When cyclo[C(CH2CH3)CH2CH2CH2CH] adsorbed on Al/Ni-terminated NiAl(110) is calculated with detailed balance with unit sticking on rev-vdW-DF2 (remark: this method missed its lab check on binding energies), the log10 k_des(200 °C) in s⁻¹ is 9.8, the log10 k_des(300 °C) in s⁻¹ is 11.0 and the log10 k_des(400 °C) in s⁻¹ is 11.7. When the decomposition step of surface-bound cyclic CH2CH2CH2CH2CH2CH2 to cyclic CH2CH2CH2CH2CH2CH plus adsorbed H on W(110) is calculated with r2SCAN+rVV10//rev-vdW-DF2 (remark: the same calculation in rev-vdW-DF2 missed its lab check), the energy barrier for the surface reaction from the adsorbed initial state is 0.64 eV and the transition-state energy referenced to the vapor-phase reactant is -0.12 eV. We ran DFT-r2SCAN on an O atom (bonded to 4 Zn; 2.98 Å from the defect) at an O vacancy (charge 0; the missing O was bonded to 1 Ga and 3 Zn; nearest metals Zn at 1.5 Å, Ga at 1.7 Å, Zn at 2.0 Å, Zn at 3.1 Å and Zn at 3.2 Å) in amorphous oxide of Ga and Zn in the atomic ratio 1:2 (remark: not checked against measurements; a learned potential made the glass; with the core hole its sign may differ) and found that its O 1s binding energy shift without final-state effects, relative to the O average in the defect-free film is -0.17 eV and its initial-state oxygen 1s core-electron binding energy minus that of the same atom without the defect is -0.10 eV. When a Ga atom (bonded to 4 O at 1.80 to 1.91 Å) in low-density amorphous structure of InGaZnO4 at 5.24 grams per cubic centimetre (melt-quench model no. 4, without defects) is calculated with LAK on r2SCAN geometries (remark: such values missed their lab check; a learned potential made the glass), the NQCC C_Q for Ga-71 is 18.2 MHz. We ran r2SCAN on HSE06 geometries on a pair made of C in an interstitial position and an In substitutional in elemental silicon (charge 0, spin 1/2, about Cs symmetry, nucleus: C with 3 Si at 1.80 to 1.83 Å, part of the defect and with the most spin) (remark: sensitive to the k-mesh; rough, as it's sensitive to the k-mesh; in a test radical the isotropic part was over 25% off the all-electron value) and found that its ¹³C Fermi contact term a is 97.1 MHz and its dipolar ¹³C hyperfine coupling constant T (A∥ = a_iso + 2T) is 48.5 MHz. When SiFI2* dissociation to SiI2* + F* on the CoSi(100) surface exposing both Co and Si is calculated with harmonic transition-state theory on optB88-vdW//rev-vdW-DF2 (remark: the same calculation in rev-vdW-DF2 missed its lab check on barriers), the lg(k_fwd/s⁻¹) at 200 °C is -4.9, the lg(k_fwd/s⁻¹) at 300 °C is -1.7, the lg(k_fwd/s⁻¹) at 400 °C is 0.5 and the log10 kb (s⁻¹ per site, unit coverages) at 300 °C is 0.2. We ran r2SCAN-D4//ωB97X-D3(BJ) on the gas-phase dissociative ionization e⁻ + Al(NEtMe)2 → Al(NEtMe) + NEtMe⁺ (rearranged) + 2 e⁻ (remark: not checked against measurements) and found that its reaction threshold energy from thermochemistry at 0 K is 7.40 eV. We ran DFT-r2SCAN on the Σ27 (552)[1-10] symmetric tilt grain boundary in fcc Ir and found that its r_void,max (void center to nearest nucleus) is 2.09 Å. We ran RPBE//r2SCAN+rVV10 on the reaction GeH4(g) → GeH3* + H* (dissociative adsorption; GeH3 goes to the Ga rest atom and H to the Ga adatom) at an adatom and the nearest rest atom (bare Ga and bare Ga) on clean GaN(0001) with a 2×2 Ga-adatom reconstruction (1.05 nm² supercell) (remark: not checked against measurements) and found that its E_ads before reaction (negative = bound) is 0.11 eV and its reaction energy with the separated reactants as the zero of energy, to the product is -0.85 eV. We ran a collision-limit estimate on CCSD(T)//PBE0-D3(BJ) on the gas-phase reaction AlH3(PH3) → AlH3 + PH3 (remark: not checked against measurements) and found that its log10 of an upper bound on the high-pressure rate constant in s⁻¹ at 200 °C is 10.2, its log10 of an upper bound on the high-pressure rate constant in s⁻¹ at 300 °C is 11.2 and its log10 of an upper bound on the high-pressure rate constant in s⁻¹ at 400 °C is 11.9. We ran PBEsol on rescaled r2SCAN geometries (VASP) on tin on an indium site at a coherent twin boundary (CTB) on (111) in cubic indium(III) phosphide [F-43m] (rotation twin, charge state +1, relative to the same bulk site on the lower-energy side of the polar boundary) (remark: not checked against measurements; uncertain by about 0.005 eV from the potential step across the fault) and found that its segregation energy E_seg (negative if favourable) in locally hexagonal stacking, 1.3 Å from the fault centre on the anion-face side is 0.014 eV and its site energy at 2.1 Å from the fault center toward the cation face (cubic stacking) is -0.002 eV. When the gas-phase reaction Sn(dmamp)2 + H2O → Sn(OH)(dmamp) + Hdmamp (dmamp: 1-dimethylamino-2-methyl-2-propoxo) is calculated with ωB97M-V//PBE0-D3(BJ) (remark: not checked against measurements; the saddle lies below the separated products; the barrier from the reactants' complex may be much higher), the single-step enthalpy of the transition state relative to separated reactants at 298 K is 36.5 kJ mol⁻¹, the single-step Gibbs energy of the transition state relative to separated reactants at 298 K and 1 bar is 84 kJ mol⁻¹, the single-step Gibbs energy of the transition state relative to separated reactants at 500 K and 1 bar is 117 kJ mol⁻¹ and the single-step Gibbs energy of the transition state relative to separated reactants at 700 K and 1 bar is 149 kJ mol⁻¹. We ran ωB97M-V//ωB97X-D3(BJ) on gaseous V(O)H2 (name: dihydridooxovanadium) and found that its V 3d component of the MO emptied upon vertical ionization is 88 %, its V 4s component of the MO emptied upon vertical ionization is 6 % and its RMS radius of the orbital vacated by vertical ionization is 1.0 Å. When RuF3⁺ formation from gas-phase RuOF3 (e⁻ + RuOF3 → RuF3⁺ + O + 2e⁻) is calculated with r2SCAN-D4//ωB97X-D3(BJ) (remark: not checked against measurements; a ground state's spin is unsure), the reaction threshold energy from thermochemistry at 0 K is 14.79 eV. We ran r2SCAN-D4//ωB97X-D3(BJ) on the gas-phase dissociative ionization e⁻ + SeMe(SH) → Se(SH)⁺ + CH3 + 2 e⁻ (remark: not checked against measurements; a ground state's spin is unsure) and found that its reaction threshold energy from thermochemistry at 0 K is 11.18 eV. When an α-In2Se3 monolayer (uniform polarization reversal at fixed lattice, starting with the fourfold metal below and sixfold above, s is the path length over all atoms) is calculated with r2SCAN+rVV10 (remark: not checked against measurements), the height of the middle anion above the metals' mean at s = 1.99 Å is 0.13 Å, the height of the middle anion above the metals' mean at s = 2.31 Å is 0.05 Å and the height of the middle anion above the metals' mean at s = 2.55 Å is 0.00 Å.